DFT results

TaMoSi (Ima2) was studied in PET-OMat-S (machine-learned potential), where its GH equals 115.2 GPa, its Hill Young's modulus EH equals 295.4 GPa, its VRH Poisson's ratio equals 0.282, its longitudinal wave velocity of the polycrystalline aggregate equals 5.888 km s⁻¹, its polycrystalline shear wave velocity equals 3.245 km s⁻¹ and its Debye temperature (elastic) equals 432.5 K. Within r²SCAN, the (110) face of fluorite-type RaF2 (4.5 Å film) is found to have a surface formation energy of 0.41 J/m².